Calculated properties

[SevenNet-0 (machine-learned potential)] tetragonal Al2AgTi in I-4m2: min. optical phonon freq. at Γ (imag. as negative) = 111.5 1/cm